Simulation summary

We ran vdW-DF on ZrVRu2 (P4/mmm) (remark: doubtful: it includes the strain energy of another functional's geometry) and found that its enthalpy of mixing ΔH_mix from the Pm3̄m end members VRu and ZrRu is 86.66 meV/atom.